Calculated properties

We ran r2SCAN on r2SCAN+rVV10 geometries on a surface Hf atom (bonded to 6 O, and to O of the adsorbate; 2.3 Å below the adsorbate-free surface's top heavy atom; one of 2 alike) beside intact adsorbed MeCHO on amorphous HfO2 with 6.7 OH per nm² (coverage 0.84 per nm²) (remark: one small patch, and a learned potential made the glass; a bond of the surface opens) and found that its Q_Bader of Hf (ground state) is 2.67 e, its QTAIM charge of Hf in the presence of the core hole, including the hole's charge is 2.82 e and its initial-state Hf 4f7/2 CLS range over like atoms (max − min) is 0.20 eV.